First-principles data

| Compound | Theory | Remark | Segregation energy referenced to the identical defect in bulk WSi₂ (negative values favor segregation) [eV] |
|---|---|---|---|
| diffusion of the pair of substitutional Cl and a vacancy on Si sites along the (211) twin boundary in C11b WSi2 | PBEsol | not checked against measurements | -1.62 |